First-principles data

formula	system	method	remark	defect level (+1/0) above EV of a-La2O3 [eV]	defect level (0/-1) above EV of a-La2O3 [eV]
V_O defect in the interface region of a-La2O3 on a-HfO2	0.5 Å into the a-HfO2 from interface 1	TASK	one site in one model; the same calculation in HSE06 missed its lab check	3.21	3.58
H_i near the a-La2O3/a-SiO2 interface	d = 1.6 Å from interface 2 into a-La2O3, first shell: 1 La / 1 O (charge +1), 3 La (charge -1)	HISS	one site in one model; a metastable level in HSE06; the H stays a proton, with its electrons on the stack's own atoms; the same calculation in HSE06 missed its lab check	4.70	2.74